Computed values

compound  case  theory  remark  result
amorphous indium gallium zinc oxide with an atomic ratio of In:Ga:Zn = 2:1:3  O atom (bonded to 2 In and 1 Ga at 1.83 to 2.16 Å), defect-free, melt-quenched sample 5  HSE06 on r²SCAN geometries  such values missed their lab check; a learned potential made the glass  quadrupole coupling C_Q of ¹⁷O 4.11 MHz
amorphous In-Ga-Zn oxide (In:Ga:Zn = 3:2:1)  O atom (bonded to 1 In, 1 Ga and 1 Zn; 3.00 Å from the defect) at interstitial H (charge -1; as a hydroxyl; nearest metals Ga at 2.5 Å, Ga at 2.6 Å, Ga at 2.6 Å, In at 2.8 Å and In at 2.8 Å)  r²SCAN  such values missed their lab check; a learned potential made the glass; it may ionize in a larger cell; metals trap two of the electrons, and in HSE06 such forms are almost never as stable as charge +1; includes a lasting rearrangement of the glass  quadrupole coupling C_Q of ¹⁷O 6.50 MHz; field-gradient asymmetry η 0.61
amorphous Ga-Zn mixed oxide with a molar Ga-to-Zn ratio of 1:1  O atom (bonded to 1 Ga and 2 Zn; 3.90 Å from the defect) at interstitial H (charge -1; as H on metal; nearest metals Ga at 1.6 Å, Zn at 2.1 Å, Ga at 2.9 Å, Zn at 3.0 Å and Zn at 3.3 Å)  HSE06 on r²SCAN geometries  such values missed their lab check; a learned potential made the glass; usually not the lowest form at this charge  quadrupole coupling C_Q of ¹⁷O -4.28 MHz
amorphous In-Ga mixed oxide with a molar In-to-Ga ratio of 1:2  O atom (bonded to 2 In and 1 Ga at 1.80 to 2.25 Å), defect-free, melt-quenched sample 6  r²SCAN  such values missed their lab check; a learned potential made the glass  quadrupole coupling C_Q of ¹⁷O 4.49 MHz; field-gradient asymmetry η 0.52